{"formula": "rock-salt AgCl", "xc": "HSE06@PBE", "calculated energy gap [eV]": 2.34, "measured": "band gap 3.25 eV (indirect)"}
{"formula": "YAuOTe", "sg": "Cmme", "xc": "TASK", "calculated energy gap [eV]": 0.78}
{"formula": "HfZrB4", "sg": "P6/mmm", "case": "-1% biaxial strain in the (10-10) plane", "xc": "HISS", "calculated energy gap [eV]": 0.00}
{"formula": "V2WMn2", "sg": "R-3m", "xc": "GGA-PBEsol", "calculated energy gap [eV]": 0.00}
{"formula": "C7H8O2Te", "sg": "P-1", "case": "at 1 GPa", "xc": "HSE06+D3(BJ)", "calculated energy gap [eV]": 2.66}
{"formula": "Sr4N2FI", "sg": "R-3m", "xc": "HSE", "calculated energy gap [eV]": 2.58}
{"formula": "TiMo5Al2", "sg": "P-4m2", "xc": "AM05", "calculated energy gap [eV]": 0.00}
{"formula": "C4H5N3O2", "sg": "P1", "case": "8 GPa", "xc": "rVV10", "calculated energy gap [eV]": 1.50}
{"formula": "LiSbO2", "sg": "P21/m", "xc": "PBE0", "calculated energy gap [eV]": 4.82}
{"formula": "α-Mg2V2O7", "case": "[010] axis strained uniaxially by -1%", "xc": "HSE", "calculated energy gap [eV]": 4.92}
{"formula": "La2Pd2Sn", "sg": "P4/mbm", "xc": "HSE12", "calculated energy gap [eV]": 0.00}
{"formula": "Sr2PtZn3Ga4", "sg": "P-4m2", "xc": "r2SCAN+SOC", "calculated energy gap [eV]": 0.00}